Calculated properties

Ba3ScTe5 (space group No. 193) by r2SCAN+rVV10 → per-atom electron population of the occupied Ba(5p) states 6.0, centre of gravity of the occupied Ba 5p states with respect to the Fermi energy -13.91 eV, per-atom electron population of the occupied Sc(3d) states 1.6, per-atom electron population of the occupied Te(5s) states 1.8, centre of gravity of the occupied Te 5s states with respect to the Fermi energy -10.95 eV, per-atom electron population of the occupied Te(5p) states 5.1
NdNiAl4 (space group Cmcm) by r2SCAN → per-atom electron population of the occupied Nd(5d) states 2.6, centre of gravity of the occupied Nd 5d states with respect to the Fermi energy -2.45 eV, per-atom electron population of the occupied Ni(3d) states 8.9, centre of gravity of the occupied Ni 3d states with respect to the Fermi energy -2.52 eV, per-atom electron population of the occupied Al(3p) states 2.1, centre of gravity of the occupied Al 3p states with respect to the Fermi energy -3.29 eV
Gd6PuO12 (space group No. 148) by r2SCAN+U → per-atom electron population of the occupied Gd(5d) states 1.2, occupied Gd 5d band center relative to the valence band maximum -2.45 eV, per-atom electron population of the occupied Gd(4f) states 7.1, occupied Gd 4f band center relative to the valence band maximum -2.22 eV, per-atom electron population of the occupied Pu(6d) states 1.6, occupied Pu 6d band center relative to the valence band maximum -3.62 eV
Y2Ni2Al (space group No. 71) by r2SCAN → per-atom electron population of the occupied Y(4d) states 2.1, centre of gravity of the occupied Y 4d states with respect to the Fermi energy -2.18 eV, per-atom electron population of the occupied Ni(3d) states 8.9, centre of gravity of the occupied Ni 3d states with respect to the Fermi energy -1.99 eV, per-atom electron population of the occupied Al(3p) states 2.5, centre of gravity of the occupied Al 3p states with respect to the Fermi energy -2.46 eV